{"compound": "orthorhombic hafnium oxide (HfO₂)", "space_group": "Pca2₁", "system": "Zr_Hf, charge -1, spin 1/2, about C1 symmetry, nucleus: O with 2 Hf at 2.02 to 2.07 Å and 1 Zr at 2.16 Å, 2.16 Å from the atom with the most spin", "method": "PBEsol on HSE06 geometries", "remark": "the electron may be partly the host's own", "¹⁷O A_iso [MHz]": 3.32, "axial component of the ¹⁷O hyperfine tensor, (A∥ − A_iso)/2 [MHz]": -1.39, "¹⁷O quadrupole coupling constant [MHz]": 1.22, "net spin within the atom's Voronoi cell [electrons]": 0.035}
{"compound": "α-Al2O3", "space_group": "R-3c", "system": "Ga on Al's site next to Y on Al's site, charge -1, spin 1/2, about C1 symmetry, nucleus: O with 2 Al at 1.70 to 1.78 Å and 1 Y at 2.03 Å, 2.39 Å from the atom with the most spin", "method": "DFT-HSE06", "remark": "this charge is never the stable one", "¹⁷O A_iso [MHz]": -76.8, "axial component of the ¹⁷O hyperfine tensor, (A∥ − A_iso)/2 [MHz]": -13.2, "¹⁷O quadrupole coupling constant [MHz]": -2.59, "electric field gradient asymmetry parameter": 0.58, "net spin within the atom's Voronoi cell [electrons]": 0.096, "local s-channel spin population (PAW-sphere projection) [electrons]": 0.008}
{"compound": "monoclinic zirconia", "system": "Nb_Zr–Oᵢ pair, charge 0, spin 1/2, about C1 symmetry, nucleus: O with 3 Zr at 2.04 to 2.18 Å, 2.56 Å from the atom with the most spin", "method": "DFT-HSE06", "remark": "this charge is never the stable one", "¹⁷O A_iso [MHz]": -7.24, "axial component of the ¹⁷O hyperfine tensor, (A∥ − A_iso)/2 [MHz]": -5.16, "¹⁷O quadrupole coupling constant [MHz]": -0.88, "electric field gradient asymmetry parameter": 0.89, "net spin within the atom's Voronoi cell [electrons]": 0.028, "local s-channel spin population (PAW-sphere projection) [electrons]": 0.001}
{"compound": "β-gallium oxide", "system": "Al_Ga–Fe_Ga pair, charge 0, spin 5/2, on the Ga site with 6 O at a mean 2.00 Å and the Ga site with 6 O at a mean 2.00 Å, about C1 symmetry, nucleus: O with 2 Ga at 1.83 to 1.95 Å and 1 Fe at 1.96 Å, 1.96 Å from the atom with the most spin", "method": "DD-PBE0 on HSE06 geometries", "¹⁷O A_iso [MHz]": -13.2, "axial component of the ¹⁷O hyperfine tensor, (A∥ − A_iso)/2 [MHz]": -2.55, "¹⁷O quadrupole coupling constant [MHz]": 4.43, "net spin within the atom's Voronoi cell [electrons]": 0.133}